[Au(C2O4)(OH)]²⁻ anion in water, linear, singlet, ligand bound by 1 carboxyl O; ligand, in any protonation state: oxalate
functional: B3LYP-D4/C-PCM with no outer waters
bond length r(O-H) at the H bearing the most positive charge: 0.969 Å
zero-point energy (ZPE): 97.8 kJ mol⁻¹
number of atoms directly bonded to the gold atom: 2

aqueous [Co(NH2OH)2(H2O)4]²⁺, octahedral, quartet, ligand bound by 1 O on N and 1 amine N, protonated at O on N and amine N; ligand, in any protonation state: hydroxylamine
functional: B3LYP-D4/C-PCM with no outer waters
bond length r(O-H) at the H bearing the most positive charge: 0.971 Å
zero-point energy (ZPE): 488.3 kJ mol⁻¹
number of atoms directly bonded to the cobalt atom: 6

uncharged aqueous species [TiO(CH4N2O)(OH)2(H2O)2], distorted octahedral, singlet, ligand bound by 1 carbonyl O; ligand, in any protonation state: urea
functional: B3LYP-D4/C-PCM with no outer waters
bond length r(O-H) at the H bearing the most positive charge: 0.970 Å
zero-point energy (ZPE): 369.4 kJ mol⁻¹
number of atoms directly bonded to the titanium atom: 6

[Ru(C2H3N3)(H2O)5]³⁺ complex in water, octahedral, doublet, ligand bound by 1 ring N, protonated at ring N; ligand, in any protonation state: 1,2,3-triazole
functional: B3LYP-D4/C-PCM with no outer waters
bond length r(O-H) at the H bearing the most positive charge: 0.975 Å
zero-point energy (ZPE): 500.4 kJ mol⁻¹
number of atoms directly bonded to the ruthenium atom: 6